Simulation summary

| Formula | Space group | Case | Functional | Remark | Result |
|---|---|---|---|---|---|
| ordered LaPd₂Ge₁.₅Si₀.₅ | P4̄m2 | - | HSE06 | - | density of states within about 0.4 eV of the Fermi level 0.423 states/eV per atom |
| silver mercury iodide (Ag₂HgI₄) | I4̄2m | (101)-oriented surface, 5.7 Å thick | LDA | - | electron affinity 4.1 eV |
| cobalt nickel indium antimonide (CoNiInSb) | Pmma | Bᵢ[0], 32-atom cell, μi = μi(pure element) | r²SCAN | doubtful: it includes the strain energy of another functional's geometry | formation energy 1.5 eV |
| TlAu3O6 | C2/m | sheet, 2 layers | HSE06+D3 | - | electron affinity 4.6 eV |
| CaPt₂Ga₂ intermetallic | P4/nmm | (100)-oriented surface, 4.1 Å thick | HSE06 | - | work function 3.7 eV |
| ordered Si₀.₅Ge₀.₅(010) | Cm | H-passivated thin film, t = 5.9 Å | HSE06@PBE | - | electron affinity 2.9 eV |
| Pt5Se8Te2 | P-3m1 | neutral Se-on-Pt antisite (site 2 of 3), 45-atom cell, from the pure elements | rVV10 | - | formation energy 1.4 eV |
| Ga₆Sn intermetallic | P4/nbm | (101)-oriented surface, 9.4 Å thick | HSE06 | - | work function 4.2 eV |
| CdCu₂GeSSe₃ | Cm | - | GGA-PBEsol | - | volume 22 Å³/atom |
| L13 CuPt₃ | - | - | HSEsol | - | density of states within about 0.4 eV of the Fermi level 0.608 states/eV per atom |
| ZnPo | F-43m | (110) surface, 20.0 Å film | HSE06 | - | ionization potential 5.1 eV |
| Pu₂Pd₂In intermetallic | P4/mbm | (101)-oriented surface, 3.5 Å thick | LDA+SOC | not the ground state | magnetic moment 2.1 μB/atom |
| Ba₂S₃SiTe | Cc | - | GGA-PBEsol | - | volume 29 Å³/atom |
| barium calcium fluoride (Ba₂CaF₆) | Immm | - | r²SCAN+SOC | doubtful: it includes the strain energy of another functional's geometry | formation energy -4.2 eV/atom |
| hafnium tungsten iridium oxide (Hf₂WIrO₈) | Cmm2 | (010)-oriented surface, 10.2 Å thick | HSE06 | doubtful: it includes the strain energy of another functional's geometry | surface energy 0.7 J/m2 |
| CuAgB2F10 | P4 | - | SCAN | - | theoretical band gap 0.0 eV |